C (Fd-3m) (at 2 GPa) was studied in DFT-PBEsol, where its a equals 3.553 angstrom, its crystal density equals 3.556 g/cm³, its nearest-neighbor distance averaged over all atoms equals 1.539 angstrom, its minimum first-shell distance around C equals 1.539 angstrom, its distance from carbon to the furthest atom in its first coordination sphere equals 1.539 angstrom and its relative volume change equals -0.441 %. Measurements on C (cubic, Fd-3m) at ambient pressure find a density of 3.51 g/cm³. Measurements on C (diamond, Fd-3m) at ambient pressure find a = 3.567 Å (298 K, natural specimen, X-ray diffraction).

HfNbO8Zr2 (R-3m, No. 166) (at a pressure of 2.5 GPa) was studied in DFT-PBEsol, where its a equals 3.544 angstrom, its c lattice constant equals 34.69 angstrom, its crystal density equals 7.679 g/cm³, its nearest-neighbor distance averaged over all atoms equals 2.156 angstrom, its minimum first-shell distance around Hf equals 2.167 angstrom and its distance from hafnium to the furthest atom in its first coordination sphere equals 2.169 angstrom.

Within DFT-PBE, CHfN4Nb3Zr (Imm2, No. 44) (-1% biaxial strain parallel to (001)) is found to have an a of 3.148 angstrom, a b-axis lattice constant of 4.419 angstrom, a c lattice constant of 16.20 angstrom, a crystal density of 9.084 g/cm³, a nearest-neighbor distance averaged over all atoms of 2.207 angstrom and a minimum first-shell distance around C of 2.210 angstrom.

Ti5S8 (C2/m) was studied in DFT-r2SCAN, where its a equals 11.54 angstrom, its b-axis lattice constant equals 6.881 angstrom, its c lattice constant equals 8.233 angstrom, its crystal density equals 3.491 g/cm³, its nearest-neighbor distance averaged over all atoms equals 2.421 angstrom and its lattice parameter β (conventional cell) equals 133.8 degrees.

Within DFT-PBE, GeO7SiY2 (Cm, No. 8) is found to have an a of 6.981 angstrom, a b-axis lattice constant of 9.151 angstrom, a c lattice constant of 4.894 angstrom, a crystal density of 4.245 g/cm³, a nearest-neighbor distance averaged over all atoms of 1.795 angstrom and a lattice parameter β (conventional cell) of 102.2 degrees.

Within DFT-PBEsol, HgPbSTe (R3m, No. 160) is found to have an a of 4.795 angstrom, a c lattice constant of 18.70 angstrom, a crystal density of 7.589 g/cm³ and a nearest-neighbor distance averaged over all atoms of 2.723 angstrom.

Within DFT-PBEsol, ordered CuS0.5Se0.5 (P3m1, No. 156) is found to have an a of 3.835 angstrom, a c lattice constant of 16.82 angstrom, a crystal density of 5.538 g/cm³, a nearest-neighbor distance averaged over all atoms of 2.271 angstrom, a minimum first-shell distance around Se of 2.260 angstrom and a distance from selenium to the furthest atom in its first coordination sphere of 2.391 angstrom.

Within DFT-PBE, ILa2Ru2 (P63/mmc, No. 194) is found to have an a of 4.338 angstrom, a c lattice constant of 17.94 angstrom, a crystal density of 6.891 g/cm³ and a nearest-neighbor distance averaged over all atoms of 2.973 angstrom.